We ran transition-state theory on rev-vdW-DF2//r²SCAN+rVV10 (no better than guessing on published processes) on the initial uptake of HfI4 after the inhibitor 3-hexyne (100 Pa; a layer with a one-molecule gap in each cell wherever it stays) on bare Cu(111) surface relative to amorphous HfO2 with 6.7 OH nm⁻² (gas-phase precursor at a pressure of 10 Pa) (remark: this method missed its lab check on sticking probabilities; first steps on ideal surfaces, not a film's selectivity; one patch of a glass that a learned potential made; this approach missed its lab check on selectivity; uptake on Cu(111) may be too high; uptake on HfO2 may be too high) and found that its base-10 logarithm of the uptake rate on Cu(111) relative to HfO2 at 150 °C is 0.0, its base-10 logarithm of the uptake rate on Cu(111) relative to HfO2 at 250 °C is 0.0 and its base-10 logarithm of the uptake rate on Cu(111) relative to HfO2 at 350 °C is -0.9.